[PBE0-D3(BJ)//ωB97X-D3(BJ)] the gas-phase dissociative ionization e⁻ + ZrCl2(NH2)2 → ZrCl2(NH2) + NH2⁺ + 2 e⁻ (remark: not checked against measurements): thermodynamic threshold (T = 0 K) = 15.22 eV
[ωB97M-V//ωB97X-D3(BJ)] electron-impact dissociative attachment of IrO2Cl gas forming IrO2 and Cl⁻ (remark: not checked against measurements): thermodynamic threshold (T = 0 K) = -0.26 eV
[ωB97M-V//ωB97X-D3(BJ)] gas-phase ion-pair formation e⁻ + ZnMe → Zn⁺ + CH3⁻ + e⁻ (remark: not checked against measurements): thermodynamic threshold (T = 0 K) = 10.02 eV
[ωB97M-V//ωB97X-D3(BJ)] gas-phase dissociative electron attachment e⁻ + AcOnBu → CH3C(O)OCH2 + nPr⁻, parent molecule: butyl acetate (remark: not checked against measurements; a structure keeps a stray imaginary mode): thermodynamic threshold (T = 0 K) = 3.82 eV
[ωB97M-V//ωB97X-D3(BJ)] electron-induced cleavage of a free V(SH)4 molecule into neutral V(SH)3, the SH⁺ fragment ion and 2 outgoing electrons (remark: not checked against measurements; unsure, as CCSD(T) disagrees): thermodynamic threshold (T = 0 K) = 12.75 eV
[r²SCAN-D4//ωB97X-D3(BJ)] electron-impact cracking of TaOBr2 gas to TaBr2⁺ + O + 2e⁻ (remark: not checked against measurements): thermodynamic threshold (T = 0 K) = 15.77 eV
[r²SCAN-D4//ωB97X-D3(BJ)] the gas-phase dissociative electron attachment e⁻ + Zr(MeCp)2(OMe) → Zr(MeCp)2 + OCH3⁻ (remark: not checked against measurements): thermodynamic threshold (T = 0 K) = 3.24 eV
[PBE0-D3(BJ)//ωB97X-D3(BJ)] gas-phase dissociative ionization e⁻ + V(NMe2)2 → V(NMe2)⁺ + NMe2 + 2 e⁻ (remark: not checked against measurements): thermodynamic threshold (T = 0 K) = 9.24 eV
[ωB97M-V//ωB97X-D3(BJ)] the gas-phase dissociative electron attachment e⁻ + Ag(PMe3) → Ag⁻ + PMe3 (remark: not checked against measurements): thermodynamic threshold (T = 0 K) = -0.63 eV
[PBE0-D3(BJ)//ωB97X-D3(BJ)] gas-phase ion-pair formation e⁻ + AlCl2(NMe3) → AlCl2⁻ + NMe3⁺ + e⁻ (remark: not checked against measurements): thermodynamic threshold (T = 0 K) = 6.75 eV
[ωB97M-V//ωB97X-D3(BJ)] the gas-phase dissociative ionization e⁻ + WO2Br2 → WOBr2 + O⁺ + 2 e⁻ (remark: not checked against measurements; a ground state's spin is unsure): thermodynamic threshold (T = 0 K) = 20.59 eV
[B2GP-PLYP-D3(BJ)//ωB97X-D3(BJ)] electron-impact dissociative attachment of SiHF3 gas forming SiHF2 and F⁻ (remark: not checked against measurements): thermodynamic threshold (T = 0 K) = 3.59 eV
[B2GP-PLYP-D3(BJ)//ωB97X-D3(BJ)] the gas-phase dissociative electron attachment e⁻ + SiH2(NEt2)2 → SiH2(NEt2)⁻ + NEt2 (remark: not checked against measurements): thermodynamic threshold (T = 0 K) = 2.96 eV
[PBE0-D3(BJ)//ωB97X-D3(BJ)] the gas-phase dissociative ionization e⁻ + MoOF3 → MoF3 + O⁺ + 2 e⁻ (remark: not checked against measurements): thermodynamic threshold (T = 0 K) = 19.62 eV
[PBE0-D3(BJ)//ωB97X-D3(BJ)] gas-phase dissociative ionization e⁻ + MgCl(SMe) → Mg(SMe)⁺ + Cl + 2 e⁻ (remark: not checked against measurements): thermodynamic threshold (T = 0 K) = 11.75 eV
[ωB97M-V//ωB97X-D3(BJ)] polar dissociation of an isolated COBr2 molecule to CBr2⁺ and O⁻ by electron impact (remark: not checked against measurements): thermodynamic threshold (T = 0 K) = 14.64 eV
[CCSD(T)//ωB97X-D3(BJ)] gas-phase ion-pair formation e⁻ + Me-amd → CH3NCCH3⁻ + NMe⁺ (rearranged) + e⁻, parent molecule: the neutral radical of the N,N'-dimethylacetamidinato ligand (remark: not checked against measurements): thermodynamic threshold (T = 0 K) = 10.38 eV
[PBE0-D3(BJ)//ωB97X-D3(BJ)] dissociative electron ionisation of an isolated MnCl molecule (products: Mn, Cl⁺, 2 e⁻) (remark: not checked against measurements): thermodynamic threshold (T = 0 K) = 16.72 eV
[CCSD(T)//ωB97X-D3(BJ)] gas-phase dissociative ionization e⁻ + AlMe2(nPr) → AlMe(nPr) + CH3⁺ + 2 e⁻ (remark: not checked against measurements): thermodynamic threshold (T = 0 K) = 13.36 eV
[r²SCAN-D4//ωB97X-D3(BJ)] gas-phase dissociative ionization e⁻ + Ta(NEt)H3 → TaH3⁺ + NEt + 2 e⁻ (remark: not checked against measurements): thermodynamic threshold (T = 0 K) = 14.25 eV
[B2GP-PLYP-D3(BJ)//ωB97X-D3(BJ)] fragmentation of a free HfI molecule into atomic hafnium and the I⁻ anion upon electron capture (remark: not checked against measurements; spin-contaminated; an atom's spin-orbit lowering may be too small): thermodynamic threshold (T = 0 K) = 0.65 eV
[r²SCAN-D4//ωB97X-D3(BJ)] the gas-phase dissociative electron attachment e⁻ + AlH2Et → AlH2⁻ + C2H5 (remark: not checked against measurements): thermodynamic threshold (T = 0 K) = 2.00 eV
[B2GP-PLYP-D3(BJ)//ωB97X-D3(BJ)] the gas-phase dissociative ionization e⁻ + La(NH2)3 → La(NH2)2 + NH2⁺ + 2 e⁻ (remark: not checked against measurements): thermodynamic threshold (T = 0 K) = 15.06 eV
[CCSD(T)//ωB97X-D3(BJ)] the gas-phase dissociative electron attachment e⁻ + RuCl2(CO) → RuCl(CO)⁻ + Cl (remark: not checked against measurements): thermodynamic threshold (T = 0 K) = 0.80 eV
[ωB97M-V//ωB97X-D3(BJ)] process e⁻ + GeO(OH) → GeO⁻ + OH (DEA, gas phase) (remark: not checked against measurements): thermodynamic threshold (T = 0 K) = 1.41 eV
[B2GP-PLYP-D3(BJ)//ωB97X-D3(BJ)] gas-phase dissociative ionization e⁻ + Si(allyl)F3 → Si(allyl)F2 + F⁺ + 2 e⁻ (remark: not checked against measurements): thermodynamic threshold (T = 0 K) = 24.16 eV
[CCSD(T)//ωB97X-D3(BJ)] dissociative attachment of a free electron to an isolated RuI molecule to form Ru⁻ and I (remark: not checked against measurements; includes a large, rough spin-orbit shift; an atom's spin-orbit lowering may be too small): thermodynamic threshold (T = 0 K) = 1.53 eV
[PBE0-D3(BJ)//ωB97X-D3(BJ)] the gas-phase ion-pair formation e⁻ + ZrCp(NH2)2 → ZrCp(NH2)⁺ + NH2⁻ + e⁻ (remark: not checked against measurements): thermodynamic threshold (T = 0 K) = 9.37 eV
[B2GP-PLYP-D3(BJ)//ωB97X-D3(BJ)] the gas-phase dissociative ionization e⁻ + WOCl4(PMe3) → WOCl4⁺ + PMe3 + 2 e⁻ (remark: not checked against measurements): thermodynamic threshold (T = 0 K) = 11.62 eV
[B2GP-PLYP-D3(BJ)//ωB97X-D3(BJ)] electron-impact cracking of HfHF2 gas to HfF2⁺ + H + 2e⁻ (remark: not checked against measurements): thermodynamic threshold (T = 0 K) = 10.57 eV
[r²SCAN-D4//ωB97X-D3(BJ)] dissociative electron attachment to gas-phase WF2Cl2 yielding WFCl2⁻ + F (remark: not checked against measurements; a ground state's spin is unsure): thermodynamic threshold (T = 0 K) = 3.74 eV
[PBE0-D3(BJ)//ωB97X-D3(BJ)] dissociative electron attachment to gas-phase SnF3Br yielding SnF3⁻ + Br (remark: not checked against measurements): thermodynamic threshold (T = 0 K) = -1.01 eV